Computed values

The reaction H2S(g) → S(surface) + H2(g) on initially clean Si(100)-p(2×2) with buckled dimers after adsorption of 10.2 S atoms per nm² (cell area 1.18 nm²) was studied in RPBE//r²SCAN+rVV10 (remark: r2SCAN+rVV10 missed its lab check on metals; a rebuilt layer, which a real surface needn't reach), where its avg. reaction energy, zero to current coverage equals -0.98 eV. The reaction HF(g) → HF(surface, split or whole) on α-quartz SiO2(10-10) with 7.6 vicinal silanols per nm², after adsorbing 4.6 HF per nm² (1.31 nm² cell) was studied in rev-vdW-DF2//r²SCAN+rVV10 (remark: not checked against measurements), where its avg. reaction energy, zero to current coverage equals -0.77 eV and its coverage-averaged reaction energy, 3.1 nm⁻² → this coverage equals -0.84 eV. Within r²SCAN+rVV10, the reaction O(surface) + 1/2 S2(g) → S(surface) + 1/2 O2(g) on initially bare α-Al2O3(1-102), after replacing 12.3 O per nm² by S (cell area 1.22 nm²) (remark: not checked against measurements; a rebuilt layer, which a real surface needn't reach) is found to have an avg. reaction energy, zero to current coverage of 2.51 eV. Within RPBE//r²SCAN+rVV10, the reaction Cl(g) → Cl(surface) on Cl adsorbed on clean Rh(111), coverage 4.0 nm⁻² (cell area 0.75 nm²) (remark: r2SCAN+rVV10 missed its lab check; r2SCAN+rVV10's magnetism here may be an artefact) is found to have an avg. reaction energy, zero to current coverage of -2.91 eV. The reaction HCl(g) → HCl(surface, split or whole) on initially clean GaAs(110) with 8.9 adsorbed HCl molecules per nm² (cell area 1.35 nm²) was studied in RPBE//r²SCAN+rVV10 (remark: r2SCAN+rVV10 missed its lab check on metals; a rebuilt layer, which a real surface needn't reach), where its avg. reaction energy, zero to current coverage equals -0.45 eV and its coverage-averaged reaction energy, 6.7 nm⁻² → this coverage equals -0.22 eV. The reaction O(surface) + 2 HCl(g) → 2 Cl(surface) + H2O(g) on rearranged, initially bare monoclinic ZrO<sub>2</sub>(001) surface in which 0.9 O atoms per nm² have each been replaced by 2 Cl (cell area 1.07 nm²) was studied in r²SCAN+rVV10 (remark: not checked against measurements), where its avg. reaction energy, zero to current coverage equals -3.02 eV. The reaction HCl(g) → Cl(surface) + 1/2 H2(g) on clean GaN(10-10) surface after uptake of 12.2 Cl atoms/nm² (cell area 0.99 nm²) was studied in rev-vdW-DF2//r²SCAN+rVV10 (remark: not checked against measurements; a rebuilt layer, which a real surface needn't reach), where its avg. reaction energy, zero to current coverage equals -0.47 eV. Within rev-vdW-DF2//r²SCAN+rVV10, the reaction O(surface) + Cl2(g) → 2 Cl(surface) + 1/2 O2(g) on Cl-substituted SrO-terminated tetragonal SrTiO<sub>3</sub>(001), initially bare, with 0.8 O per nm² each swapped for 2 Cl (cell area 1.21 nm²) (remark: not checked against measurements) is found to have an avg. reaction energy, zero to current coverage of -2.66 eV. The reaction O(surface) + 2 HF(g) → 2 F(surface) + H2O(g) on rearranged fluorinated hex-La<sub>2</sub>O<sub>3</sub>(0001) with F, F-substituted at 0.8 O per nm² (2 F per O) (cell area 1.20 nm²) was studied in HSE06//r²SCAN+rVV10 (remark: not checked against measurements), where its avg. reaction energy, zero to current coverage equals -1.55 eV. Within RPBE//r²SCAN+rVV10, the reaction 1/2 H2(g) → H(surface) on initially clean β-Si<sub>3</sub>N<sub>4</sub>(10-10) with 6.0 H/nm² adsorbed (cell area 1.32 nm²) (remark: not checked against measurements; a rebuilt layer, which a real surface needn't reach) is found to have an avg. reaction energy, zero to current coverage of -1.46 eV and a coverage-averaged reaction energy, 4.5 nm⁻² → this coverage of -1.31 eV. Within RPA@PBEsol//r²SCAN+rVV10, the reaction H(surface) + HF(g) → F(surface) + H2(g) on partially F-substituted Ge(100)-(2×1):H (one H per dimer atom, 4.7 H nm⁻² exchanged for F) (cell area 1.28 nm²) (remark: r2SCAN+rVV10 missed its lab check on metals) is found to have an avg. reaction energy, zero to current coverage of -0.26 eV. Within HSE06//r²SCAN+rVV10, the reaction H2O(g) → O(surface) + H2(g) on hexagonal 4H-SiC(11-20), initially bare, with O adsorbed at 3.7 per nm² (cell area 1.07 nm²) (remark: r2SCAN+rVV10 missed its lab check on metals; a lower structure may exist; a rebuilt layer, which a real surface needn't reach) is found to have an avg. reaction energy, zero to current coverage of -1.29 eV.